Within PBEsol ΔSCF on r²SCAN+rVV10 geometries, a surface Al atom (bonded to 9 Al, and to W of the adsorbate; level with the adsorbate-free surface's top heavy atom; one of 2 alike) beside the adsorbed product of the step WCl5 → WCl4* + Cl* on bare Al(111) (coverage 0.91 per nm²) (remark: its lab check passed, but had no case like this; the product may have lower forms) is found to have an Al 2p3/2 binding energy (referenced to the Fermi level, calibrated to one measured line) of 72.51 eV and an Al 2p3/2 relative binding energy (substrate line set to zero) of -0.13 eV.
Within PBEsol ΔSCF on r²SCAN+rVV10 geometries, a surface Al atom (bonded to 3 O, and to N of the adsorbate; 0.3 Å above the adsorbate-free surface's top heavy atom) beside intact adsorbed MeNH2 on pristine (0001) facet of α-phase Al2O3 (surface coverage 0.73 nm⁻²) (remark: its calibration, in a metal, may not carry over) is found to have an Al 2p3/2 binding energy (referenced to the vacuum level of the adsorbate-free surface, calibrated to one measured line) of 78.20 eV.
Within r²SCAN ΔSCF on r²SCAN+rVV10 geometries, a surface Al atom (bonded to 3 N, and to O of the adsorbate; 1.8 Å below the adsorbate-free surface's top heavy atom) beside reacted acetic acid (split into C2H3O2 (on Al) and H (on O)) on AlN(0001) surface with 3/4 of the topmost Al atoms terminated by OH and the remaining 1/4 by H2O (surface coverage 1.00 nm⁻²) (remark: its lab check passed, but had no case like this; the slab has an unscreened polarization field; the surface is metastable, as it has a lower form; the slab's own field lowers the top's lines by roughly 0.55 eV against the substrate's; its calibration, in a metal, may not carry over; other products may be lower) is found to have an Al 2p3/2 binding energy (referenced to the vacuum level of the adsorbate-free surface, calibrated to one measured line) of 78.70 eV.
Within HSE06 ΔSCF on r²SCAN+rVV10 geometries, an Al atom (bonded to 2 C, and to F of the surface) of intact adsorbed AlEt3 on fluorinated (-111) surface of monoclinic HfO2 with 18.3 F atoms per nm² (surface coverage 0.76 nm⁻²) (remark: its lab check passed, but had no case like this; the surface is metastable, as it has a lower form; partly dissociated, with a bond stretched by over 18%; its calibration, in a metal, may not carry over; a bond of the surface opens) is found to have an Al 2p3/2 binding energy (referenced to the vacuum level of the adsorbate-free surface, calibrated to one measured line) of 80.20 eV.
Within HSE06 ΔSCF on r²SCAN+rVV10 geometries, an Al atom (in C2H6Al; bonded to 2 C, and to 2 O and 2 Mg of the surface) of the adsorbed product of the step AlMe3 → AlMe2* + Me* on pristine MgO(100) (surface coverage 0.71 nm⁻²) (remark: its lab check passed, but had no case like this; its calibration, in a metal, may not carry over; the product may have lower forms) is found to have an Al 2p3/2 binding energy (referenced to the vacuum level of the adsorbate-free surface, calibrated to one measured line) of 77.29 eV.
An Al atom (in C2H6Al; bonded to 2 C, and to 3 Co of the surface) of the adsorbed product of the step AlMe3 → AlMe2* + Me* on Co(0001) (clean surface) (surface coverage 1.19 nm⁻²) was studied in r²SCAN ΔSCF on r²SCAN+rVV10 geometries (remark: its lab check passed, but had no case like this; its calibration, in a metal, may not carry over; the product may have lower forms), where its Al 2p3/2 binding energy (referenced to the Fermi level, calibrated to one measured line) equals 72.18 eV.
An Al atom (in C2H6Al; bonded to 2 C, and to 2 P of the surface) of the adsorbed product of the step AlMe3 → AlMe2* + Me* on pristine InP(110) (surface coverage 0.68 nm⁻²) was studied in r²SCAN ΔSCF on r²SCAN+rVV10 geometries (remark: its lab check passed, but had no case like this; its calibration, in a metal, may not carry over; the product may have lower forms), where its Al 2p3/2 binding energy (referenced to the vacuum level of the adsorbate-free surface, calibrated to one measured line) equals 77.98 eV.
An Al atom (bonded to C and 2 Cl, and to O of the surface) of intact adsorbed AlMeCl2 on (2×2)-O_fcc/Ir(111) at θ_O = 0.25 (surface coverage 0.98 nm⁻²) was studied in PBEsol ΔSCF on r²SCAN+rVV10 geometries (remark: its lab check passed, but had no case like this; its calibration, in a metal, may not carry over; at best metastable, as a reacted form is lower), where its Al 2p3/2 binding energy (referenced to the Fermi level, calibrated to one measured line) equals 73.28 eV.
Within RPBE ΔSCF on r²SCAN+rVV10 geometries, a surface Al atom (bonded to 6 Ru and 3 Al, and to C of the adsorbate; 0.1 Å below the adsorbate-free surface's top heavy atom) beside intact adsorbed phenol on pristine RuAl(110) (surface coverage 1.00 nm⁻²) (remark: its lab check passed, but had no case like this; its calibration, in a metal, may not carry over) is found to have an Al 2p3/2 binding energy (referenced to the Fermi level, calibrated to one measured line) of 72.17 eV.